Simulation summary

| compound | symmetry | system | functional | remark | result |
|---|---|---|---|---|---|
| C11b Ti2Pd | - | substitutional rhodium impurity at the titanium site, substituted fraction x = 1/18 | WC | - | D(E) averaged from about 0.4 eV below to about 0.4 eV above E_F 0.890 states/eV per atom |
| Li3YAs2(11-20) | P-3m1, #164 | 12.6-Å-thick slab | DFT (LDA) | - | electron affinity χ 3.46 eV |
| Au3Ag4 | C2/m | (001) surface, 12.5 Å film | r²SCAN-L | doubtful: it includes the strain energy of another functional's geometry | surface energy 0.79 J m⁻² |
| IrCo8(001) | I4/mmm, #139 | 7.0-Å-thick slab | DFT-PBEsol | - | vacuum work function 4.85 eV |
| MnAu3 | - | slab model of the (100) surface, thickness of about 8 Å, with substitution of the outermost Au by Cu | HSE12s | - | D(E) averaged from about 0.2 eV below to about 0.2 eV above E_F 0.357 states/eV per atom; spin polarisation in the vicinity of the Fermi level -19.70 %; maximum atom-resolved spin moment 4.660 μB |
| Sr2CuGe2O7(100) | P-421m, #113 | 12.4-Å-thick slab | hybrid DFT (HSE06) | - | net magnetic moment μ 0.08 μ_B/atom |
| Ta3NbRu12 | Im-3m | - | hybrid DFT (HSE06) | - | v_t (polycrystal) 3.327 km/s; θ_D^el 455.6 K |
| ZrTi2Sn2S10 | C2/m, #12 | isolated sheet, 2L | DFT (LDA) | - | electron affinity χ 6.19 eV |
| Ni | Fm-3m | Re substituting for Ni, 1 in 27 | vdW-DF-cx | doubtful: it includes the strain energy of another functional's geometry | substitution energy E_sub 0.02 eV |
| MnAl3 | I4/mmm | Pb substituting for Al (site 1 of 2), 1 in 27 | PBEsol+DMFT | - | largest lasting magnetic moment of any d shell in the paramagnetic regime 1.777 μB; instantaneous d-shell moment (maximum over sites) 2.462 μB |
| Mn3Fe(0001) | P63/mmc, #194 | 11.7-Å-thick slab | MEAM (force field) | - | surface energy 1.50 J m⁻² |
| CaZn2Al2 | P4/nmm | (110) surface, 6.2 Å film | DFT-PBEsol | doubtful | D(E) averaged from about 0.2 eV below to about 0.2 eV above E_F 0.536 states/eV per atom |
| Mg7In2 | P-31m, #162 | - | DFT-PBEsol | - | E_f -0.05 eV atom⁻¹ |
| Mg6IrBi2 | P31m, #157 | neutral bismuth-on-magnesium antisite defect (9-fold site), supercell size: 27 atoms, reference: pure elements | DFT-PBEsol | - | defect formation energy 0.50 eV |
| Mn2Bi3 | - | slab model of the (0001) surface, thickness of about 9 Å, with substitution of the outermost Mn by Cr | HSE03 | - | net magnetic moment μ 1.51 μ_B/atom |
| TiPt2Cu | P4/mmm | (110) surface, 9.1 Å film | r²SCAN+SOC | - | surface energy 1.52 J m⁻² |
| MgAu7Al2 | Fmmm, #69 | - | hybrid DFT (HSE06) | - | D(E) averaged from about 0.4 eV below to about 0.4 eV above E_F 0.249 states/eV per atom |
| Zr3CuAl3Ge2 | P-62m | neutral Ge vacancy, 27-atom cell, from the pure elements | SevenNet-0 (machine-learned potential) | - | defect formation energy 1.50 eV |
| Ti4C2AsP(11-20) | P-6m2, #187 | 7.8-Å-thick slab | PET-OMat-S (machine-learned potential) | - | surface energy 2.14 J m⁻² |
| La3Ag5Zn6 | C2/m | neutral Ag-on-La antisite (17-fold site), 28-atom cell, from the pure elements | rVV10 | doubtful: it includes the strain energy of another functional's geometry | defect formation energy 1.80 eV |
| TaCo2Al | Fm-3m | - | SevenNet-l3i5 (machine-learned potential) | - | E_f -0.50 eV atom⁻¹ |
| Ga8P5Sb3 | R3, #146 | neutral phosphorus-on-antimony antisite defect, supercell size: 32 atoms, reference: pure elements | r²SCAN+SOC | doubtful: it includes the strain energy of another functional's geometry | defect formation energy -0.64 eV |
| Ca3N | P63/mcm, #193 | neutral nitrogen-site vacancy, calculated in a cell of 24 atoms | DFT (r2SCAN) | - | D(E) averaged from about 0.4 eV below to about 0.4 eV above E_F 0.598 states/eV per atom |
| Mg5In4Al | P4/mmm | - | MS-PBEl | - | D(E) averaged from about 0.2 eV below to about 0.2 eV above E_F 0.363 states/eV per atom |